DFT results

TiBr₂ surface species on an Al₃Ti(110) slab with aluminum termination / rev-vdW-DF2 / shortest bond from adsorbate Ti to surface Ti: 2.61 Å / shortest bond from adsorbate Ti to surface Al: 2.84 Å / shortest bond from adsorbate Br to surface Al: 2.69 Å / Ti-Br bond length within the adsorbate: 2.48 Å
atomic Ti adsorbed on Si-terminated C54-TiSi2(111) precovered with 2.2 Ti(Cp) per nm², 1.82 nm² cell / rev-vdW-DF2 (remark: the program warned about an electronic state) / shortest bond from adsorbate Ti to surface Ti: 2.49 Å / shortest bond from adsorbate Ti to surface Si: 2.55 Å